r2SCAN run on stannite-type Ag2ZnSnS4 finished: lowest optical-branch frequency at the BZ center (negative for an imaginary mode) = 44.23 1/cm, average lattice thermal conductivity at room temperature = 1.467 W m-1 K-1, κph(300 K) perpendicular to the c axis = 1.749 W m-1 K-1, c-axis component of the lattice thermal conductivity tensor at room temperature = 0.904 W m-1 K-1, lattice thermal conductivity (κxx + κyy + κzz)/3 at room temperature with one isotope per element = 1.479 W m-1 K-1
r2SCAN+SOC run on Mg4Ag3Ga (space group P4/mmm) finished: DOS near EF (about ±0.2 eV) = 0.258 states/eV per atom